First-principles data

Sr-Cu compound SrCu$_{3}$ in R$\bar{3}$m, (11$\bar{2}$0) face, film thickness 8.3 Å; r2SCAN meta-GGA; calculated E$_{g}$ 0.00 eV